First-principles data

ordered Zn0.25Cd0.75Se (I-42m), 2D sheet, 3L
functional: GLLB-SC
computed band gap: 2.0 eV

Cd2S4SeZn3(11-20) surface (R3m), slab thickness = 5.9 Å
functional: PET-MAD-S 1.6 (machine-learned potential)
surface energy: 0.5 J/m²